Calculated properties

When C<sub>26</sub>H<sub>8</sub>I<sub>2</sub>F<sub>14</sub>N<sub>2</sub>O<sub>4</sub> (space group P-1) is calculated with LDA (remark: doubtful), the electron effective mass is 1.20 m₀. We ran r²SCAN+D3(BJ) on C4H4Cl2 (space group P-1) (at 6 GPa) and found that its electron effective mass is 0.71 m₀. We ran MACE-MPA-0 (machine-learned potential) on LaYIn<sub>2</sub>O<sub>6</sub> (space group P4/mmm) and found that its volume per atom is 14.4 Å^3/atom. We ran optB88-vdW on NpPt (space group Cmcm) ((001) plane strained biaxially by +3%, remaining dimensions unchanged) and found that its magnetic moment is 1.98 μ_B/atom. We ran LDA on LiTiPt2 (space group P4/mmm) and found that its formation energy from the elements is -0.81 eV/atom. We ran HSE06 on PbGeIn<sub>2</sub>F<sub>10</sub> (space group C2) and found that its calculated minimum direct band gap is 4.690 eV. When TiCl<sub>2</sub> (space group Fmm2) is calculated with r²SCANh+SOC, the calculated minimum direct band gap is 1.674 eV. When VCo<sub>3</sub>B<sub>2</sub> (space group P6/mmm) is calculated with PET-OMat-S (machine-learned potential), the elastic stiffness coefficient c<sub>44</sub> is 167.0 GPa, the isotropic Poisson ratio (VRH) is 0.299, the longitudinal sound speed in the polycrystalline material is 7.239 km/s, the polycrystalline transverse sound velocity is 3.876 km/s and the θ<sub>D</sub>^el is 607.3 K.